Simulation summary

gas-phase reaction Ge(hmds)2 + NH3 → Ge(NH2)(hmds) + SiMe3(NHSiMe3), hmds: bis(trimethylsilyl)amido by transition-state theory on r2SCAN-D4//PBE0-D3(BJ) (remark: not checked against measurements; the barrier from the reactants' complex may be much higher) -> log10(k$_{obs}$/s⁻¹) under pseudo-first-order conditions, 100 Pa co-reactant, 200 °C -0.2, log10(k$_{obs}$/s⁻¹) under pseudo-first-order conditions, 100 Pa co-reactant, 300 °C 0.1, log10(k$_{obs}$/s⁻¹) under pseudo-first-order conditions, 100 Pa co-reactant, 400 °C 0.4
beta-Ga$_2$O$_3$ (C2/m), magnesium substituting for gallium neighboring the gallium self-interstitial, +2 charge state, on two gallium sites, the first with 4 oxygen neighbors at 1.84–1.87 Å, the second with 6 at 1.94–2.07 Å by DFT-r2SCAN -> Bader charge of one O atom 0.9 Å from the defect center -1.33 e, Bader charge of one Ga atom 1.1 Å from the defect center 1.83 e, Bader charge of one Ga atom 2.0 Å from the defect center 1.94 e, mean net Bader charge of 2 oxygen atoms located 2.4 Å from the center of the defect (algebraically lower of 2 site types there) -1.33 e, Bader charge of one O atom 2.4 Å from the defect center (higher value of the 2 types at that distance) -1.27 e, ⟨q$_{Bader}$⟩ over 2 O atoms at 2.7 Å from the defect centre -1.29 e
reaction cyclo[C(CH(CH3)2)CHCH2C(CH3)CHCH]* → cymene* + H* on Ru(10-15), cymene: p-cymene by harmonic transition-state theory on rev-vdW-DF2 (remark: this method missed its lab check on barriers) -> base-10 logarithm of the forward reaction rate constant in s⁻¹ at 200 °C 8.7, base-10 logarithm of the forward reaction rate constant in s⁻¹ at 300 °C 9.4, base-10 logarithm of the forward reaction rate constant in s⁻¹ at 400 °C 10.0, log10 of the reverse rate coefficient in s⁻¹ per surface site at 300 °C, for unit coverages of the reacting species 3.9
amorphous In-Ga-Zn oxide (In:Ga:Zn = 1:3:6), In atom (bonded to 5 O and 1 H; to 6 O without the defect; 2.05 Å from the defect) at an O vacancy holding one H (charge +1; as H on metal; the missing O was bonded to 2 In, 1 Ga and 1 Zn; nearest metals In at 1.8 Å, Zn at 2.2 Å, Ga at 2.2 Å, In at 2.5 Å and Zn at 3.4 Å) by HSE06 on r2SCAN geometries (remark: such values missed their lab check, which had only other elements; a learned potential made the glass; includes a lasting rearrangement of the glass) -> nuclear quadrupole interaction constant C_Q(¹¹⁵In) -210 MHz
Ru(dmbd)(CO)3 adsorbed on Al-terminated RuAl(100), dmbd: 2,3-dimethylbutadiene by rev-vdW-DF2 -> shortest Ru–Al bond length between adsorbate and surface 2.87 angstrom, shortest C–Al bond length between adsorbate and surface 2.05 angstrom, shortest O–Al bond length between adsorbate and surface 1.88 angstrom, longest Ru-C bond length in the adsorbate 2.25 angstrom, maximum C-C bond length within the adsorbate 1.50 angstrom, longest C-O bond length in the adsorbate 1.31 angstrom
wurtzite GaN (P63mc), Sb on N's site, charge +2, spin 1, about C1 symmetry, nucleus: N with 4 Ga at 1.91 to 1.98 Å, 3.16 Å from the atom with the most spin by PBEsol on HSE06 geometries (remark: the ground state is unsure) -> ¹⁴N Fermi contact hyperfine constant 5.08 MHz, dipolar hyperfine coupling T of ¹⁴N (A∥ = A$_{iso}$ + 2T) 2.54 MHz, ¹⁴N quadrupole coupling constant e²qQ/h 0.66 MHz, integrated spin magnetization in the atom's Voronoi volume 0.102 electrons
gaseous Rh(OAc), name: (acetato)rhodium by ωB97X-D3(BJ) -> zero-point energy correction 1.388 eV, lowest harmonic wavenumber ν̃_min 35 cm⁻¹, highest harmonic vibrational frequency 3188 cm⁻¹
two H sitting in one O vacancy of amorphous In-Zn oxide having In:Zn = 1:3, E$_F$ = E$_{CBM}$, μ referenced to ½O$_2$ and ½H$_2$ by DFT-r2SCAN (remark: a learned potential made the glass; not checked against measurements) -> standard deviation of the defect formation energy across sites (q = +2) 0.42 eV, standard deviation of the defect formation energy across sites (q = 0) 0.29 eV
gaseous IrF6, from the crystal with space group Pnma, 4 formula units per primitive cell by r2SCAN on an unrelaxed geometry taken from a crystal -> energy of the S = 1/2 state relative to the S = 3/2 state 46 kJ/mol
pristine am-InGaZnO$_4$ surface, surface Zn atom (bonded to 3 O, and to F of the adsorbate; 1.6 Å below the adsorbate-free surface's top heavy atom) beside intact adsorbed WF6, coverage = 0.86/nm2 by HSE06 ΔSCF on r2SCAN+rVV10 geometries (remark: its lab check passed, but had no case like this; one small patch, and a learned potential made the glass; partly dissociated, with a bond stretched by over 18%; a bond of the surface opens) -> Zn 2p3/2 core-level shift with respect to the substrate line 0.50 eV
gaseous SiHMe(OEt), name: ethoxohydrido(methyl)silicon by CCSD(T)//ωB97X-D3(BJ) (remark: not checked against measurements) -> vertical IE 7.49 eV, adiabatic ionization potential 6.35 eV, vertical first electron affinity 0.40 eV, electron affinity E(optimized neutral) − E(optimized anion) 1.10 eV, vertical detachment energy of the anion 1.82 eV
clean TiN(100), Cl atom (bonded to Ti of the surface) of the adsorbed product of the step MoCl5 → MoCl4* + Cl*, coverage = 0.86/nm2 by RPBE ΔSCF on r2SCAN+rVV10 geometries (remark: not checked against measurements; the product may have lower forms) -> Cl 2p3/2 binding energy shift relative to Cl bonded to H in gas-phase HCl (work function of the adsorbate-free surface added) -6.92 eV
amorphous HfO$_2$ surface bearing 6.7 OH groups per nm², reaction WF6 → WF5* + F*, 1.19 nm² periodic slab model by optB88-vdW//r2SCAN+rVV10 (remark: r2SCAN+rVV10 missed its lab check on barriers; a higher saddle may lie on the way; includes a rearrangement of the surface; one patch of a glass that a learned potential made; other bonds change too) -> barrier height measured from the adsorbed state 0.70 eV
the aqueous cleavage of the Si-Si bond of Si(AsH2)(SiH3)(OH)-SiH3 (a cluster model of silicon with arsenic) by HF, 3 further explicit waters, etchant at 1 mol/L, associative path by ωB97M-V/SMD//B3LYP-D4 (remark: this method missed its lab check; the change with temperature is unreliable) -> activation free energy at 80 °C (largest rise from the reactants or any earlier minimum) 104.6 kJ/mol, log10(k$_{Eyring}$/s⁻¹) per bond at 80 °C with 1 mol/L etchant -2.6
gas-phase reaction Si(OCH3)3(CH2CH2CH3) + SiH(OSiH3)3 → Si(OCH3)2(CH2CH2CH3)(Si(OSiH3)3) + CH3OH, second reactant: a molecular model of a hydride; surface modeled: silica by transition-state theory with Eckart tunneling on PW6B95-D3(BJ)//ωB97X-D3(BJ) (remark: not checked against measurements) -> log₁₀ of the rate coefficient in cm³ molecule⁻¹ s⁻¹ at 100 °C in the high-pressure limit -50.7, log₁₀ of the rate coefficient in cm³ molecule⁻¹ s⁻¹ at 200 °C in the high-pressure limit -43.5, log₁₀ of the rate coefficient in cm³ molecule⁻¹ s⁻¹ at 300 °C in the high-pressure limit -38.8, log₁₀ of the rate coefficient in cm³ molecule⁻¹ s⁻¹ at 400 °C in the high-pressure limit -35.4
gaseous PtI2, name: platinum diiodide by ωB97M-V without VV10//ωB97X-D3(BJ) (remark: not checked against measurements) -> isotropic static electronic polarizability 19.6 Å3